Calculations on a free-standing 0.94 nm thick (111) film of Al3Sc in Pm-3m (4 atomic layers, 300 K, current along [10-1]) with RPBE on rescaled r2SCAN geometries (remark: not checked against measurements) yield a ballistic conductance per width (Fermi level shifted by -0.2 eV) of 4.54 G₀/nm, a ballistic conductance per width (Fermi level shifted by -0.1 eV) of 5.45 G₀/nm, a ballistic conductance per width (Fermi level shifted by +0.1 eV) of 5.68 G₀/nm and a ballistic conductance per width (Fermi level shifted by +0.2 eV) of 4.90 G₀/nm.
Calculations on an unsupported (010) film with a thickness of 0.67 nm, made of NiSi in Pnma, orthorhombic (slab of 4 atomic layers, ordered N adlayer (3.5 atoms/nm²) on the top surface, 300 K, transport along [001]) with r2SCAN (remark: not checked against measurements) yield a ballistic conductance per width (Fermi level shifted by -0.2 eV) of 3.13 G₀/nm, a ballistic conductance per width (Fermi level shifted by -0.1 eV) of 2.65 G₀/nm, a ballistic conductance per width (Fermi level shifted by +0.1 eV) of 3.18 G₀/nm and a ballistic conductance per width (Fermi level shifted by +0.2 eV) of 3.05 G₀/nm.
With PBEsol, we obtain for a free-standing 1.36 nm thick (111) film of Pt in Fm-3m (6 atomic layers, 300 K, current along [10-1]) (remark: not checked against measurements) a ballistic conductance per width of 31.9 G₀/nm, a ballistic conductance per cross-sectional area of 1.82 ×10¹⁵ S/m², a ratio to the bulk's ballistic conductance per area of 0.853 and a ratio to the bulk's conductivity (at the same constant relaxation time) of 0.729.
With PBEsol on rescaled r2SCAN geometries, we obtain for an unsupported (110) film with a thickness of 1.35 nm, made of Rh in Fm-3m, cubic ([1-10] transport, 10 ML slab, 300 K) (remark: not checked against measurements; functionals differ widely on its moments) a ballistic conductance per width of 28.8 G₀/nm, a ballistic conductance per cross-sectional area of 1.67 ×10¹⁵ S/m², a ratio to the bulk's ballistic conductance per area of 0.717 and a ratio to the bulk's conductivity (at the same constant relaxation time) of 0.540.
Calculations on an unsupported (111) film with a thickness of 3.92 nm, made of Cu in Fm-3m, cubic ([10-1] transport, 19 ML slab, 300 K) with PBEsol on rescaled r2SCAN geometries (remark: not checked against measurements) yield a ballistic conductance per width of 59.0 G₀/nm, a ballistic conductance per cross-sectional area of 1.17 ×10¹⁵ S/m², a ratio to the bulk's ballistic conductance per area of 0.989 and a ratio to the bulk's conductivity (at the same constant relaxation time) of 0.931.
Calculations on a free-standing 1.82 nm thick (110) film of NiAl in Pm-3m (9 atomic layers, with 8.6 O atoms/nm² adsorbed in an ordered layer on the top face, 300 K, current along [001]) with RPBE on rescaled r2SCAN geometries (remark: not checked against measurements) yield a ballistic conductance per width of 19.4 G₀/nm, a ballistic conductance per cross-sectional area of 0.811 ×10¹⁵ S/m², a ratio to the bulk's ballistic conductance per area of 0.840, a ratio to the bulk's conductivity (at the same constant relaxation time) of 0.628 and a ratio to the clean film's ballistic conductance (along the same crystal direction) of 0.836.
With RPBE on rescaled r2SCAN geometries, we obtain for an unsupported (0001) film with a thickness of 1.07 nm, made of Ru in P6_3/mmc, hexagonal (slab of 5 atomic layers, ordered F adlayer (7.9 atoms/nm²) on the top surface, 300 K, transport along [1-100]) (remark: not checked against measurements) a ballistic conductance per width of 20.2 G₀/nm, a ballistic conductance per cross-sectional area of 1.45 ×10¹⁵ S/m², a ratio to the bulk's ballistic conductance per area of 1.05, a ratio to the bulk's conductivity (at the same constant relaxation time) of 0.783 and a ratio to the clean film's ballistic conductance (along the same crystal direction) of 0.847.
Calculations on an unsupported (101) film with a thickness of 0.75 nm, made of CuAl2 in I4/mcm, tetragonal (atomic layers: 12, termination: Al on Cu (both faces), unrelaxed first interlayer spacing: 0.34 Å, temperature: 300 K, current direction: [010]) with PBEsol on rescaled r2SCAN geometries (remark: not checked against measurements) yield a ballistic conductance per width of 6.67 G₀/nm, a ballistic conductance per cross-sectional area of 0.688 ×10¹⁵ S/m², a ratio to the bulk's ballistic conductance per area of 0.721 and a ratio to the bulk's conductivity (at the same constant relaxation time) of 0.487.
With PBEsol on rescaled r2SCAN geometries, we obtain for an unsupported (11-20) film with a thickness of 0.65 nm, made of MoP in P-6m2, hexagonal ([0001] transport, 4 ML slab, 300 K) (remark: not checked against measurements) a ballistic conductance per width of 5.63 G₀/nm, a ballistic conductance per cross-sectional area of 0.679 ×10¹⁵ S/m², a ratio to the bulk's ballistic conductance per area of 0.895 and a ratio to the bulk's conductivity (at the same constant relaxation time) of 0.435.
Calculations on a free-standing 0.65 nm thick (11-20) film of Pd2Si in P-62m (10 atomic layers, unlike faces with the top one Pd-terminated and cut 0.44 Å above the next Pd layer, 300 K, current along [1-100]) with PBEsol + non-self-consistent spin-orbit coupling on rescaled r2SCAN geometries (remark: not checked against measurements) yield a ballistic conductance per width (Fermi level shifted by -0.2 eV) of 4.00 G₀/nm, a ballistic conductance per width (Fermi level shifted by -0.1 eV) of 3.97 G₀/nm, a ballistic conductance per width (Fermi level shifted by +0.1 eV) of 3.01 G₀/nm and a ballistic conductance per width (Fermi level shifted by +0.2 eV) of 2.61 G₀/nm.
Calculations on an unsupported (110) film with a thickness of 2.27 nm, made of WSi2 in I4/mmm, tetragonal ([1-1-1] transport, 10 ML slab, 300 K) with PBEsol on rescaled r2SCAN geometries (remark: not checked against measurements) yield a ballistic conductance per width (Fermi level shifted by -0.2 eV) of 11.1 G₀/nm, a ballistic conductance per width (Fermi level shifted by -0.1 eV) of 9.24 G₀/nm, a ballistic conductance per width (Fermi level shifted by +0.1 eV) of 9.18 G₀/nm and a ballistic conductance per width (Fermi level shifted by +0.2 eV) of 8.58 G₀/nm.
With PBEsol + non-self-consistent spin-orbit coupling on rescaled r2SCAN geometries, we obtain for an unsupported (110) film with a thickness of 1.03 nm, made of PtAl in P2_13, cubic (conduction along [001] at 300 K, slab of 18 atomic layers cleaved to leave Al 0.65 Å above the underlying Al/Pt plane on each face) (remark: not checked against measurements) a ballistic conductance per width of 4.72 G₀/nm, a ballistic conductance per cross-sectional area of 0.354 ×10¹⁵ S/m², a ratio to the bulk's ballistic conductance per area of 1.79 and a ratio to the bulk's conductivity (at the same constant relaxation time) of 1.46.
Calculations on an unsupported (100) film with a thickness of 1.82 nm, made of Ta in Im-3m, cubic ([001] transport, 11 ML slab, 300 K) with PBEsol + non-self-consistent spin-orbit coupling on rescaled r2SCAN geometries (remark: not checked against measurements) yield a ballistic conductance per width of 28.8 G₀/nm, a ballistic conductance per cross-sectional area of 1.23 ×10¹⁵ S/m², a ratio to the bulk's ballistic conductance per area of 0.663 and a ratio to the bulk's conductivity (at the same constant relaxation time) of 0.514.
With r2SCAN, we obtain for an unsupported (0001) film with a thickness of 0.72 nm, made of TaN in P-6m2, hexagonal (5 atomic planes, Ta termination on each side, ordered O adsorption on the top surface at 6.7 atoms nm⁻², [1-100] transport at 300 K) (remark: not checked against measurements; a slightly lower magnetic state may exist) a ballistic conductance per width of 7.38 G₀/nm, a ballistic conductance per cross-sectional area of 0.793 ×10¹⁵ S/m², a ratio to the bulk's ballistic conductance per area of 22.1 and a ratio to the bulk's conductivity (at the same constant relaxation time) of 19.6.
Calculations on an unsupported (111) film with a thickness of 0.67 nm, made of Ir in Fm-3m, cubic ([10-1] transport, 3 ML slab, 300 K) with PBEsol + non-self-consistent spin-orbit coupling on rescaled r2SCAN geometries (remark: not checked against measurements) yield a ballistic conductance per width (Fermi level shifted by -0.2 eV) of 17.3 G₀/nm, a ballistic conductance per width (Fermi level shifted by -0.1 eV) of 17.5 G₀/nm, a ballistic conductance per width (Fermi level shifted by +0.1 eV) of 16.2 G₀/nm and a ballistic conductance per width (Fermi level shifted by +0.2 eV) of 14.3 G₀/nm.
Calculations on a free-standing 1.83 nm thick (100) film of ZrN in Fm-3m (8 atomic layers, 300 K, current along [011]) with r2SCAN (remark: not checked against measurements) yield a ballistic conductance per width of 23.8 G₀/nm, a ballistic conductance per cross-sectional area of 1.01 ×10¹⁵ S/m², a ratio to the bulk's ballistic conductance per area of 0.893 and a ratio to the bulk's conductivity (at the same constant relaxation time) of 0.818.
With RPBE on rescaled r2SCAN geometries, we obtain for a free-standing 0.75 nm thick (100) film of RuAl in Pm-3m (5 atomic layers, both faces Al-terminated, with 5.6 F atoms/nm² adsorbed in an ordered layer on the top face, 300 K, current along [010]) (remark: not checked against measurements) a ballistic conductance per width of 5.86 G₀/nm, a ballistic conductance per cross-sectional area of 0.601 ×10¹⁵ S/m², a ratio to the bulk's ballistic conductance per area of 0.485, a ratio to the bulk's conductivity (at the same constant relaxation time) of 0.447 and a ratio to the clean film's ballistic conductance (along the same crystal direction) of 1.23.
With RPBE on rescaled r2SCAN geometries, we obtain for a free-standing 1.37 nm thick (111) film of Mo in Im-3m (15 atomic layers, 300 K, current along [10-1]) (remark: not checked against measurements) a ballistic conductance per width (Fermi level shifted by -0.2 eV) of 10.9 G₀/nm, a ballistic conductance per width (Fermi level shifted by -0.1 eV) of 9.77 G₀/nm, a ballistic conductance per width (Fermi level shifted by +0.1 eV) of 7.84 G₀/nm and a ballistic conductance per width (Fermi level shifted by +0.2 eV) of 7.63 G₀/nm.
With RPBE on rescaled r2SCAN geometries, we obtain for a free-standing 0.44 nm thick (0001) film of TaSi2 in P6222 (2 atomic layers, 300 K, current along [10-10]) (remark: not checked against measurements) a ballistic conductance per width (Fermi level shifted by -0.2 eV) of 3.95 G₀/nm, a ballistic conductance per width (Fermi level shifted by -0.1 eV) of 4.64 G₀/nm, a ballistic conductance per width (Fermi level shifted by +0.1 eV) of 4.52 G₀/nm and a ballistic conductance per width (Fermi level shifted by +0.2 eV) of 3.88 G₀/nm.
Calculations on an unsupported (110) film with a thickness of 0.63 nm, made of RhAl in Pm-3m, cubic (slab of 3 atomic layers, ordered H adlayer (8 atoms/nm²) on the top surface, 300 K, transport along [001]) with RPBE on rescaled r2SCAN geometries (remark: not checked against measurements) yield a ballistic conductance per width of 6.10 G₀/nm, a ballistic conductance per cross-sectional area of 0.738 ×10¹⁵ S/m², a ratio to the bulk's ballistic conductance per area of 1.54, a ratio to the bulk's conductivity (at the same constant relaxation time) of 1.22 and a ratio to the clean film's ballistic conductance (along the same crystal direction) of 0.928.
Calculations on a free-standing 1.81 nm thick (110) film of MoSi2 in I4/mmm (8 atomic layers, with 5.6 N atoms/nm² adsorbed in an ordered layer on the top face, 300 K, current along [1-1-1]) with RPBE on rescaled r2SCAN geometries (remark: not checked against measurements) yield a ballistic conductance per width of 5.14 G₀/nm, a ballistic conductance per cross-sectional area of 0.218 ×10¹⁵ S/m², a ratio to the bulk's ballistic conductance per area of 1.50, a ratio to the bulk's conductivity (at the same constant relaxation time) of 0.800 and a ratio to the clean film's ballistic conductance (along the same crystal direction) of 0.750.
With PBEsol on rescaled r2SCAN geometries, we obtain for an unsupported (100) film with a thickness of 1.24 nm, made of CoSi2 in Fm-3m, cubic (9 atomic planes, Si termination on each side, ordered H adsorption on the top surface at 7.1 atoms nm⁻², [011] transport at 300 K) (remark: not checked against measurements) a ballistic conductance per width (Fermi level shifted by -0.2 eV) of 13.2 G₀/nm, a ballistic conductance per width (Fermi level shifted by -0.1 eV) of 13.6 G₀/nm, a ballistic conductance per width (Fermi level shifted by +0.1 eV) of 11.9 G₀/nm and a ballistic conductance per width (Fermi level shifted by +0.2 eV) of 11.3 G₀/nm.
Calculations on a free-standing 1.12 nm thick (100) film of PtSi in Pnma (16 atomic layers, both faces Si-terminated and cut 0.96 Å above the next Pt layer, 300 K, current along [001]) with RPBE on rescaled r2SCAN geometries (remark: not checked against measurements) yield a ballistic conductance per width of 3.51 G₀/nm, a ballistic conductance per cross-sectional area of 0.239 ×10¹⁵ S/m², a ratio to the bulk's ballistic conductance per area of 0.623 and a ratio to the bulk's conductivity (at the same constant relaxation time) of 0.387.
With RPBE on rescaled r2SCAN geometries, we obtain for an unsupported (0001) film with a thickness of 1.51 nm, made of Os in P6_3/mmc, hexagonal ([11-20] transport, 7 ML slab, 300 K) (remark: not checked against measurements) a ballistic conductance per width (Fermi level shifted by -0.2 eV) of 25.1 G₀/nm, a ballistic conductance per width (Fermi level shifted by -0.1 eV) of 25.4 G₀/nm, a ballistic conductance per width (Fermi level shifted by +0.1 eV) of 27.2 G₀/nm and a ballistic conductance per width (Fermi level shifted by +0.2 eV) of 27.2 G₀/nm.